First-principles data

We ran PBEsol on calcium difluoride in Fm-3m (at 16 GPa) and found that its length of lattice vector a is 5.179 Å, its mass per unit volume is 3.733 g/cm³, its avg. NN distance rNN is 2.243 Å, its shortest Ca nearest-neighbour distance is 2.243 Å, its maximum first-shell Ca–neighbour separation r_max is 2.243 Å and its relative volume change is -12.66 %. Experimentally, CaF2 (Fm-3m) at ambient pressure has a density of 3.18 g/cm³ (natural). Experimentally, CaF2 (fluorite, Fm-3m) at ambient pressure has a = 5.46 Å (298 K).

When RuCu2Al in Fm-3m is calculated with PET-OMAD-S (machine-learned potential), the average volume per atom is 12.5 Å^3/atom.

We ran PBE+U on delafossite PtCoO2 (+3% biaxial strain in the (0001) plane) and found that its average volume per atom is 11.0 Å^3/atom.

We ran PBEsol on In2AlPAs2 in I-4m2 and found that its theoretical smallest valence-to-conduction band gap at the same k-point is 0.596 eV.